Simulation summary

[BLYP] tetragonal lithium copper vanadium sulfide (Li2CuVS4) (P-42m, no. 111) (remark: doubtful: the cell and its end members may not have kept one structure): mixing enthalpy with respect to P-43m Cu3VS4 and P-43m Li3VS4 = -5.717 meV/atom